We ran r²SCAN+rVV10 on the band of the Si-O stretch of OH bonded to Si (mixed with the motion of the slab's own bonds; the higher in wavenumber of 2 such; one mode per cell) at the reacting site after the step Hf-O-H* + ZrCl4 → Hf-O-ZrCl3* + HCl (earlier: HfCl4 binds at O-H and loses Cl as HCl, then H2O replaces the grafted group's Cl with OH, releasing HCl (three times)) on SiO2(101) (α-cristobalite, 4.9 single silanols/nm²) (in-plane cell area of 1.6 nm²) (remark: the product may have lower forms) and found that its mean length of the stretching bonds is 1.616 Å, its Cartesian force constant between the bond's two atoms (along the bond) is 28.9 eV/Å² and its share of the named motion in the band is 59 %.
We ran rev-vdW-DF2 on the band of the As-H stretch of AsH2 bonded to Si (the higher in wavenumber of 2 such; one mode per cell) at the reacting site after the step AsH3(g) → AsH2* + H* (at neighbouring atoms of two dimers in one row (bare Si and bare Ge)) on clean Si(001)-2×1 (2.4 nm² cell) (remark: the product may have lower forms) and found that its mean length of the stretching bonds is 1.539 Å.